DFT results

Al6 Pt1 Si4 Y2 [R$\bar{3}$m] by r²SCAN -> 4d-projected local density of states at the Fermi level per eV per yttrium atom 0.42, 5d-projected local density of states at the Fermi level per eV per platinum atom 0.076, 3p-projected local density of states at the Fermi level per eV per aluminum atom 0.13, 3p-projected local density of states at the Fermi level per eV per silicon atom 0.12
Br5 In1 U1 [C2/c] by r²SCAN+U -> separation of the two highest valence bands in the VBM spin channel 0.15 eV
In1 Ni2 Ta1 [P4/mmm] by r²SCAN -> d$_{NN}$(Ni–Ta) 2.58 Å, d$_{NN}$(Ni–In) 2.81 Å
Cu4Te3S [Pmn21] by r²SCAN -> bandgap calculated with spin–orbit coupling (SOC) 0.00 eV
Au1 Y3 Zn3 [Imm2] by r²SCAN -> n(Y 4d) per atom summed over filled states 2.3, centroid of the occupied Y 4d PDOS (E$_F$ = 0) -1.74 eV, n(Au 5d) per atom summed over filled states 9.6, centroid of the occupied Au 5d PDOS (E$_F$ = 0) -5.14 eV, n(Zn 3d) per atom summed over filled states 9.9, centroid of the occupied Zn 3d PDOS (E$_F$ = 0) -7.27 eV
Ba1 O1 Sn1 Te1 [Pnma] by r²SCAN+rVV10 -> heat of formation -1.77 eV atom⁻¹
Ge3 P2 Pt1 [P1] by r²SCAN -> cell volume per atom 18.6 Å3/atom
Li3AgTh2Te6 [C2/m] by r²SCAN+rVV10 -> d$_{NN}$(Li–Te) 3.02 Å, d$_{NN}$(Ag–Te) 3.10 Å, d$_{NN}$(Th–Te) 3.12 Å